Calculated properties

We ran LAK on r²SCAN geometries on an O atom (bonded to 1 In, 1 Ga and 2 Zn; 3.70 Å from the defect) at an O vacancy holding two H (charge +2; as one H on metal and a hydroxyl; the missing O was bonded to 2 In and 2 Ga; nearest metals Ga at 1.8 Å, In at 2.0 Å, Ga at 2.4 Å, In at 2.6 Å and In at 3.7 Å) in amorphous InGaZnO<sub>4</sub> quenched at 270 K/ps (remark: such values missed their lab check; a learned potential made the glass) and found that its quadrupole coupling C_Q of ¹⁷O is 2.66 MHz.